Simulation summary

Compound	Symmetry	Case	Method	Result
ZrCl	R-3m	-	optB86b-vdW	monolayer ionization potential 4.00 eV; work function difference ΔΦ between the two faces of a free-standing layer 0.00 eV; calculated Eg(monolayer) − Eg(bulk) 0.00 eV; isolated-layer net areal moment density m/A 0 μB per nm²; layer exfoliation energy 20.2 meV/Å^2
Al1 Ca1 Pt1 Si2(100) slab	#107	-	r2SCAN meta-GGA	workfunction 4.08 eV
Ca1 Ge2 La2 Pt1	#63	-	r2SCAN meta-GGA	magnetic moment per atom 0.00 Bohr magnetons per atom
palladium diphosphide(31-1) slab	#15	-	r2SCAN meta-GGA	γ_surf 1.27 J/m²
Al6 La2 Sm1	#191	-	r2SCAN meta-GGA	V/N 23.6 Å³/atom
sodium lanthanum sulfide	#10	-	HSE06 hybrid DFT	calculated Eg (direct) 2.82 eV
half-Heusler ZrPdBi(100) slab	-	another termination	r2SCAN+rVV10	γ_surf 1.16 J/m²
N2 Se1 Zr2	#194	-	r2SCAN+rVV10	magnetic moment per atom 0.00 Bohr magnetons per atom
Ga1 Mg1 Pd2	#225	-	r2SCAN meta-GGA	volumetric mass density 8.56 g/cm^3; formation energy with respect to competing phases -23 meV/atom; cohesive energy 3.90 eV per atom; density of states at the Fermi level 0.37 per eV per atom
Au2 Cu1 Th1	#59	-	r2SCAN meta-GGA	V/N 20.7 Å³/atom
Cs1 Te2 Zr1(0001) slab	#166	-	r2SCAN+rVV10	workfunction 1.86 eV
CsCl-type TiBe	-	-	PET-OMat, on slabs that it relaxed and DFT didn't	weighted surface energy of the Wulff shape (slabs relaxed by MLIP only) 2.40 J/m²; fraction of the equilibrium crystal shape covered by its dominant {hkl} family, from slabs relaxed only with a machine-learning potential 28 %; flatness of the Wulff construction from ML-relaxed slabs without DFT relaxation 1; elongation of the equilibrium crystal habit, based on surface slabs optimised with a machine-learned potential alone 1; Wulff particle sphericity Ψ (slabs relaxed by MLFF only) 0.98
Ir3 Pb1 Sn2 Th3	#38	-	DFT (PBEsol)	E_form -0.80 eV per atom
Mg1 Ni1 Pu1	#63	-	r2SCAN meta-GGA	E_form -0.14 eV per atom
Ac1 B2 Os2	#70	-	r2SCAN meta-GGA	volumetric mass density 13.09 g/cm^3; formation energy with respect to competing phases -90 meV/atom; cohesive energy 6.87 eV per atom; density of states at the Fermi level 0.33 per eV per atom
Ir1 O4 Ta1	#18	-	r2SCAN meta-GGA	E_form -2.05 eV per atom